Simulation summary

Crystal; Space group; Case; Theory; Result; experimental value
Ru3P4; C2/m; -; r2SCAN+rVV10; "volumetric mass density 7.27 g/cm³; E_compound − E_competing phases 67 meV/atom; atomization energy per atom 5.50 eV/atom; total DOS at the Fermi energy 0.22 per eV per atom"; -
ZrSrAs₂; #166; -; r2SCAN meta-GGA; "volumetric mass density 5.46 g/cm³; E_compound − E_competing phases -69 meV/atom; atomization energy per atom 4.69 eV/atom; total DOS at the Fermi energy 0.11 per eV per atom"; -
CuRu₂Si; #225; -; r2SCAN meta-GGA; "volumetric mass density 9.83 g/cm³; atomization energy per atom 5.51 eV/atom; total DOS at the Fermi energy 1.007 per eV per atom"; -
Ti2RhCu2Ge2Si2; P4/nmm; -; r2SCAN meta-GGA; "volumetric mass density 6.72 g/cm³; E_compound − E_competing phases 62 meV/atom; atomization energy per atom 4.89 eV/atom; total DOS at the Fermi energy 0.30 per eV per atom"; -
Ga₂GeTe₄; #1; -; r2SCAN+rVV10; "volumetric mass density 5.65 g/cm³; E_compound − E_competing phases 23 meV/atom; atomization energy per atom 3.15 eV/atom"; -
InNi₂Sb₃; #1; -; r2SCAN+rVV10; "volumetric mass density 7.25 g/cm³; E_compound − E_competing phases 55 meV/atom; atomization energy per atom 3.67 eV/atom; total DOS at the Fermi energy 0.32 per eV per atom"; -
CoSnO4; P21/c; -; r2SCAN+U+rVV10; "volumetric mass density 6.53 g/cm³; E_compound − E_competing phases 151 meV/atom"; -
corundum-type Rh₂O₃; -; spin polarization neglected; r2SCAN+U; volumetric mass density 7.97 g/cm³; Rh2O3 (hexagonal, R-3c): density 8.2 g/cm³ (298 K)
cubic perovskite CoSrO₃; -; -; r2SCAN meta-GGA; "volumetric mass density 5.92 g/cm³; E_compound − E_competing phases 94 meV/atom; atomization energy per atom 4.95 eV/atom; total DOS at the Fermi energy 0.54 per eV per atom"; density 5.605 g/cm³ (perovskite, from unit-cell volume)
Cu₃VP₂; #11; -; r2SCAN+rVV10; "volumetric mass density 6.44 g/cm³; E_compound − E_competing phases 108 meV/atom; atomization energy per atom 4.33 eV/atom; total DOS at the Fermi energy 0.21 per eV per atom"; -
Fe4V3O12; R-3; -; r2SCAN+U; volumetric mass density 4.76 g/cm³; -
Co₄BaO₅; #82; -; r2SCAN meta-GGA; "volumetric mass density 5.73 g/cm³; E_compound − E_competing phases 102 meV/atom; atomization energy per atom 4.91 eV/atom"; -